r²SCAN+rVV10 gives a (10-14) slab of La2Te [R-3m] a work function of 2.98 eV.